Computed values

When the isolated neutral B–Ar diatomic system (lowest-lying state found, measured from the free-atom dissociation limit) is calculated with scalar-relativistic ωB97M-V (remark: not checked against measurements), the two-body interaction energy at 1.3 Å separation is 7.890 eV, the two-body interaction energy at 1.4 Å separation is 5.422 eV, the two-body interaction energy at 1.5 Å separation is 3.860 eV, the two-body interaction energy at 1.6 Å separation is 2.835 eV, the two-body interaction energy at 1.8 Å separation is 1.615 eV and the two-body interaction energy at 2 Å separation is 0.931 eV.
We ran scalar-relativistic LDA on the isolated neutral Mg–Ca diatomic system (lowest-lying state found, measured from the free-atom dissociation limit) (remark: not checked against measurements) and found that its two-body interaction energy at 0.4 Å separation is 1112.1 eV, its two-body interaction energy at 0.45 Å separation is 805.1 eV, its two-body interaction energy at 0.5 Å separation is 591.5 eV, its two-body interaction energy at 0.6 Å separation is 340.4 eV, its two-body interaction energy at 0.7 Å separation is 213.2 eV and its two-body interaction energy at 0.8 Å separation is 143.6 eV.
When the isolated neutral V–In diatomic system (lowest-lying state found, measured from the free-atom dissociation limit) is calculated with scalar-relativistic MP2 (remark: not checked against measurements), the two-body interaction energy at 1.3 Å separation is 44.30 eV, the two-body interaction energy at 1.4 Å separation is 29.22 eV, the two-body interaction energy at 1.5 Å separation is 20.13 eV, the two-body interaction energy at 1.8 Å separation is 5.418 eV, the two-body interaction energy at 2 Å separation is 1.811 eV and the two-body interaction energy at 2.2 Å separation is 0.268 eV.
When an isolated pair of neutral Na and Ta atoms (lowest electronic state found, relative to the separate atoms) is calculated with scalar-relativistic r2SCAN (remark: not checked against measurements; lacks spin-orbit coupling, which matters here), the two-body interaction energy at 2.6 Å separation is -0.524 eV.
We ran scalar-relativistic PBE0 on the isolated neutral Cd–Ta diatomic system (lowest-lying state found, measured from the free-atom dissociation limit) (remark: not checked against measurements; lacks spin-orbit coupling, which matters here) and found that its two-body interaction energy at 1.1 Å separation is 163.7 eV, its two-body interaction energy at 1.2 Å separation is 106.3 eV, its two-body interaction energy at 1.3 Å separation is 69.97 eV, its two-body interaction energy at 1.4 Å separation is 46.53 eV, its two-body interaction energy at 1.5 Å separation is 31.21 eV and its two-body interaction energy at 1.6 Å separation is 21.08 eV.
When the isolated neutral He–Au diatomic system (lowest-lying state found, measured from the free-atom dissociation limit) is calculated with scalar-relativistic Hartree-Fock (remark: not checked against measurements), the two-body interaction energy at 0.1 Å separation is 9628.4 eV, the two-body interaction energy at 0.125 Å separation is 6559.0 eV, the two-body interaction energy at 0.15 Å separation is 4665.3 eV, the two-body interaction energy at 0.2 Å separation is 2582.1 eV, the two-body interaction energy at 0.25 Å separation is 1581.5 eV and the two-body interaction energy at 0.3 Å separation is 1042.9 eV.
We ran scalar-relativistic ωB97M-V on an isolated pair of neutral C and Tc atoms (lowest electronic state found, relative to the separate atoms) (remark: not checked against measurements) and found that its two-body interaction energy at 0.45 Å separation is 729.4 eV, its two-body interaction energy at 0.5 Å separation is 540.1 eV, its two-body interaction energy at 0.6 Å separation is 308.4 eV, its two-body interaction energy at 0.7 Å separation is 177.2 eV, its two-body interaction energy at 0.8 Å separation is 100.3 eV and its two-body interaction energy at 0.9 Å separation is 54.27 eV.
We ran scalar-relativistic r2SCAN on the isolated neutral Ar–Tl diatomic system (lowest-lying state found, measured from the free-atom dissociation limit) (remark: not checked against measurements) and found that its two-body interaction energy at 0.3 Å separation is 8448.3 eV, its two-body interaction energy at 0.35 Å separation is 5701.0 eV, its two-body interaction energy at 0.4 Å separation is 3959.0 eV, its two-body interaction energy at 0.45 Å separation is 2815.0 eV, its two-body interaction energy at 0.5 Å separation is 2053.7 eV and its two-body interaction energy at 0.6 Å separation is 1170.8 eV.
We ran scalar-relativistic PBE0 on the isolated neutral N–O diatomic system (lowest-lying state found, measured from the free-atom dissociation limit) (remark: not checked against measurements) and found that its two-body interaction energy at 0.25 Å separation is 865.7 eV, its two-body interaction energy at 0.3 Å separation is 600.0 eV, its two-body interaction energy at 0.35 Å separation is 428.0 eV, its two-body interaction energy at 0.4 Å separation is 303.2 eV, its two-body interaction energy at 0.45 Å separation is 212.5 eV and its two-body interaction energy at 0.5 Å separation is 147.3 eV.
When an isolated pair of neutral Ti and Pt atoms (lowest electronic state found, relative to the separate atoms) is calculated with scalar-relativistic CCSD(T) (remark: not checked against measurements; lacks spin-orbit coupling, which matters here), the two-body interaction energy at 1 Å separation is 141.7 eV, the two-body interaction energy at 1.1 Å separation is 85.77 eV, the two-body interaction energy at 1.2 Å separation is 51.50 eV, the two-body interaction energy at 1.3 Å separation is 30.11 eV, the two-body interaction energy at 1.4 Å separation is 16.34 eV and the two-body interaction energy at 1.5 Å separation is 7.786 eV.
We ran scalar-relativistic MP2 on an isolated pair of neutral Ne and Kr atoms (lowest electronic state found, relative to the separate atoms) (remark: the same calculation in r2SCAN missed its lab check on noble gases' repulsion below 80 eV) and found that its two-body interaction energy at 1 Å separation is 64.71 eV, its two-body interaction energy at 1.1 Å separation is 44.47 eV, its two-body interaction energy at 1.2 Å separation is 31.89 eV, its two-body interaction energy at 1.3 Å separation is 23.42 eV, its two-body interaction energy at 1.4 Å separation is 17.23 eV and its two-body interaction energy at 1.5 Å separation is 12.54 eV.
We ran scalar-relativistic LDA on an isolated pair of neutral Co and Tc atoms (lowest electronic state found, relative to the separate atoms) (remark: not checked against measurements) and found that its two-body interaction energy at 0.6 Å separation is 993.9 eV, its two-body interaction energy at 0.7 Å separation is 530.3 eV, its two-body interaction energy at 0.8 Å separation is 294.4 eV, its two-body interaction energy at 0.9 Å separation is 169.3 eV, its two-body interaction energy at 1 Å separation is 98.56 eV and its two-body interaction energy at 1.1 Å separation is 56.40 eV.
We ran scalar-relativistic MP2 on the isolated neutral V–Fe diatomic system (lowest-lying state found, measured from the free-atom dissociation limit) (remark: not checked against measurements) and found that its two-body interaction energy at 0.6 Å separation is 528.8 eV, its two-body interaction energy at 0.7 Å separation is 276.1 eV, its two-body interaction energy at 0.8 Å separation is 150.5 eV and its two-body interaction energy at 0.9 Å separation is 82.72 eV.
We ran scalar-relativistic PBE0 on the isolated neutral Se–Sr diatomic system (lowest-lying state found, measured from the free-atom dissociation limit) (remark: not checked against measurements) and found that its two-body interaction energy at 1.3 Å separation is 51.84 eV, its two-body interaction energy at 1.4 Å separation is 35.22 eV, its two-body interaction energy at 1.5 Å separation is 23.95 eV, its two-body interaction energy at 1.6 Å separation is 16.01 eV, its two-body interaction energy at 1.8 Å separation is 5.893 eV and its two-body interaction energy at 2 Å separation is 0.491 eV.
We ran scalar-relativistic Hartree-Fock on the isolated neutral Mn–Sb diatomic system (lowest-lying state found, measured from the free-atom dissociation limit) (remark: not checked against measurements) and found that its two-body interaction energy at 2.2 Å separation is 1.807 eV and its two-body interaction energy at 2.4 Å separation is 0.499 eV.
When the isolated neutral As–I diatomic system (lowest-lying state found, measured from the free-atom dissociation limit) is calculated with scalar-relativistic MP2 (remark: not checked against measurements), the two-body interaction energy at 0.8 Å separation is 522.1 eV, the two-body interaction energy at 0.9 Å separation is 320.9 eV, the two-body interaction energy at 1 Å separation is 203.3 eV, the two-body interaction energy at 1.1 Å separation is 133.0 eV, the two-body interaction energy at 1.2 Å separation is 88.80 eV and the two-body interaction energy at 1.3 Å separation is 59.69 eV.
We ran scalar-relativistic ωB97M-V on an isolated pair of neutral V and Xe atoms (lowest electronic state found, relative to the separate atoms) (remark: not checked against measurements) and found that its two-body interaction energy at 2.2 Å separation is 1.962 eV, its two-body interaction energy at 2.4 Å separation is 0.918 eV, its two-body interaction energy at 2.6 Å separation is 0.473 eV, its two-body interaction energy at 2.8 Å separation is 0.284 eV and its two-body interaction energy at 3 Å separation is 0.195 eV.
When the isolated neutral Xe–Au diatomic system (lowest-lying state found, measured from the free-atom dissociation limit) is calculated with scalar-relativistic PBE0 (remark: not checked against measurements), the two-body interaction energy at 2.6 Å separation is 0.202 eV and the two-body interaction energy at 2.8 Å separation is 0.034 eV.
When the isolated neutral Si–Au diatomic system (lowest-lying state found, measured from the free-atom dissociation limit) is calculated with scalar-relativistic LDA (remark: not checked against measurements), the two-body interaction energy at 0.6 Å separation is 878.4 eV, the two-body interaction energy at 0.7 Å separation is 521.1 eV, the two-body interaction energy at 0.8 Å separation is 321.4 eV, the two-body interaction energy at 0.9 Å separation is 199.9 eV, the two-body interaction energy at 1 Å separation is 123.4 eV and the two-body interaction energy at 1.1 Å separation is 76.34 eV.
We ran scalar-relativistic PBE0 on an isolated pair of neutral Ag and Te atoms (lowest electronic state found, relative to the separate atoms) (remark: not checked against measurements) and found that its two-body interaction energy at 2.4 Å separation is -1.889 eV.
When the isolated neutral Fe–Ge diatomic system (lowest-lying state found, measured from the free-atom dissociation limit) is calculated with scalar-relativistic MP2 (remark: not checked against measurements; far from CCSD(T), as second order isn't enough), the two-body interaction energy at 1.4 Å separation is 11.78 eV.
When an isolated pair of neutral W and Bi atoms (lowest electronic state found, relative to the separate atoms) is calculated with scalar-relativistic Hartree-Fock (remark: not checked against measurements; lacks spin-orbit coupling, which matters here), the two-body interaction energy at 2 Å separation is 6.842 eV, the two-body interaction energy at 2.2 Å separation is 2.590 eV and the two-body interaction energy at 2.4 Å separation is 0.676 eV.
When an isolated pair of neutral S and Pt atoms (lowest electronic state found, relative to the separate atoms) is calculated with scalar-relativistic MP2 (remark: not checked against measurements; lacks spin-orbit coupling, which matters here), the two-body interaction energy at 1 Å separation is 127.1 eV, the two-body interaction energy at 1.1 Å separation is 76.30 eV, the two-body interaction energy at 1.2 Å separation is 45.31 eV, the two-body interaction energy at 1.3 Å separation is 25.93 eV, the two-body interaction energy at 1.4 Å separation is 13.63 eV and the two-body interaction energy at 1.5 Å separation is 5.836 eV.
When the isolated neutral Y–Bi diatomic system (lowest-lying state found, measured from the free-atom dissociation limit) is calculated with scalar-relativistic LDA (remark: not checked against measurements), the two-body interaction energy at 0.8 Å separation is 741.1 eV, the two-body interaction energy at 0.9 Å separation is 458.9 eV and the two-body interaction energy at 1 Å separation is 293.6 eV.